Within HSE06 + one-dimensional multiphonon theory, an indium-for-hafnium substitution complexed with a hydrogen interstitial in m-HfO₂ (M_tot = 0 μ_B at q = 0, M_tot = 1 μ_B at q = -1) (remark: one charge is never the lowest (negative U); from an extrapolated curve; such values missed their lab check badly, and real capture can be far faster) is found to have a direct multiphonon capture cross-section at 300 K (electron capture at charge 0) of 1e-16 cm², a direct multiphonon capture cross-section at 150 K (electron capture at charge 0) of 5e-18 cm², a direct multiphonon capture cross-section at 450 K (electron capture at charge 0) of 4.1e-16 cm², a direct multiphonon capture coefficient at 300 K (electron capture at charge 0) of 9.4e-10 cm³/s and an activation energy of the capture cross-section near 300 K (electron capture at charge 0) of 0.10 eV.